Simulation summary

crystal & system & functional & remark & result \\
\hline
polar orthorhombic (Pca21) ZrO2 with Ba on 3.12% of the cation sites and compensating vacancies on 1.56% of the O sites & (111) film at +2% biaxial strain, one quasi-random Zr31BaO63 cell & DFT-PBEsol & not checked against measurements & mean static permittivity (at fixed strain) 29.4; static permittivity normal to the film (at fixed strain) 28.0; mean optical permittivity 5.46; static permittivity along the long axis a (at fixed strain) 24.6; static permittivity along b (at fixed strain) 31.5; static permittivity along the polar axis c (at fixed strain) 32.2 \\
polar orthorhombic ZrO2 whose cation sites are 6.25% Gd and 3.12% Ce, with 1.56% of the O sites vacant to compensate & zero external stress, random alloy modelled by one Zr29Gd2CeO63 SQS & DFT (LDA) & - & mean static permittivity (at fixed strain) 26.4; static permittivity along the long axis a (at fixed strain) 22.0; static permittivity along b (at fixed strain) 27.4; static permittivity along the polar axis c (at fixed strain) 29.7 \\
polar orthorhombic (Pca21) HfO2 with Zr on 25% of the cation sites, with the dopants filling adjacent cation planes in turn, normal to the polar phase's c axis & stress-free, Hf24Zr8O64 cell & r²SCAN+rVV10 & - & mean static permittivity (at fixed strain) 21.9; static permittivity along the long axis a (at fixed strain) 19.4; static permittivity along b (at fixed strain) 23.8; static permittivity along the polar axis c (at fixed strain) 22.4 \\
vacancy-compensated Bi-doped ZrO2 (monoclinic, P21/c) with 6.25% Bi on cation sites and 1.56% vacancies on O sites & zero external stress, random alloy modelled by one Zr30Bi2O63 SQS & r²SCAN+rVV10 & - & mean static permittivity (at fixed strain) 20.8; lowest principal static permittivity (at fixed strain) 17.2; middle principal static permittivity (at fixed strain) 22.0; highest principal static permittivity (at fixed strain) 23.2 \\
monoclinic (P21/c) Hf0.5Zr0.5O2 with Sr on 3.12% of the cation sites and compensating vacancies on 1.56% of the O sites & clamped to the polar phase's (111) plane at +3% biaxial strain, in its own lowest orientation, one quasi-random Zr16Hf15SrO63 cell & DFT (r2SCAN) & not checked against measurements & mean static permittivity (at fixed strain) 20.4; static permittivity normal to the film (at fixed strain, with its long axis at about 55° to the film's normal, its twofold axis at about 55° to the film's normal and the normal within its obtuse angle) 20.9; mean optical permittivity 4.76; lowest principal static permittivity (at fixed strain) 16.7; middle principal static permittivity (at fixed strain) 21.4; highest principal static permittivity (at fixed strain) 23.1 \\
Si-doped tetragonal Hf0.5Zr0.5O2 (P42/nmc) with 6.25% of the cation sites substituted & Hf15Zr15Si2O64 SQS supercell, one configuration, matched to the polar phase's (001) plane at 0% biaxial strain, own lowest-energy orientation & DFT (r2SCAN) & the same calculation in r2SCAN+rVV10 missed its lab check; the tetragonal cell is distorted, and is tetragonal only on average; linear only in small fields & mean static permittivity (at fixed strain) 30.9; static permittivity normal to the film (at fixed strain, with its fourfold axis in the film's plane) 35.7; lowest principal static permittivity (at fixed strain) 19.3; middle principal static permittivity (at fixed strain) 30.9; highest principal static permittivity (at fixed strain) 42.5 \\
polar orthorhombic (Pca21) ZrO2 with Ti on 6.25% of the cation sites & (111) film at -3% biaxial strain, one quasi-random Zr30Ti2O64 cell & DFT-PBEsol & not checked against measurements & mean static permittivity (at fixed strain) 26.3; static permittivity normal to the film (at fixed strain) 28.6; mean optical permittivity 5.67; static permittivity along the long axis a (at fixed strain) 22.4; static permittivity along b (at fixed strain) 27.7; static permittivity along the polar axis c (at fixed strain) 28.8 \\
Si-doped monoclinic ZrO2 (P21/c) with 6.25% of cation sites substituted & Zr30Si2O64 SQS supercell, one configuration, matched to the polar phase's (111) plane at +1% biaxial strain, own lowest-energy orientation & r²SCAN+rVV10 & not checked against measurements; the monoclinic phase is strongly distorted & mean static permittivity (at fixed strain) 30.8; static permittivity normal to the film (at fixed strain, with its long axis at about 55° to the film's normal, its twofold axis at about 55° to the film's normal and the normal within its acute angle) 23.6; mean optical permittivity 4.76; lowest principal static permittivity (at fixed strain) 18.3; middle principal static permittivity (at fixed strain) 26.3; highest principal static permittivity (at fixed strain) 47.9 \\